First-principles data

At the GGA-PBEsol level, Cd2Pt (Fm-3m) shows a K0 of 98 GPa.
At the GGA-PBE level, Cr2CN (R-3m) (ferromagnetic (0001) planes stacked antiferromagnetically) shows a calculated VBM–CBM gap of 0.00 eV.